{"compound": "gas-phase dissociative ionization e⁻ + SiMe3(NC4H8) → SiMe2(NC4H8) + CH3⁺ + 2 e⁻", "system": "ligand: pyrrolidino", "method": "CCSD(T)//ωB97X-D3(BJ)", "remark": "not checked against measurements", "reaction threshold energy from thermochemistry at 0 K [eV]": 13.68}
{"compound": "gas-phase ion-pair formation e⁻ + MoCl3(OMe) → MoCl3⁻ + OCH3⁺ (rearranged) + e⁻", "method": "CCSD(T)//ωB97X-D3(BJ)", "remark": "not checked against measurements", "reaction threshold energy from thermochemistry at 0 K [eV]": 8.01}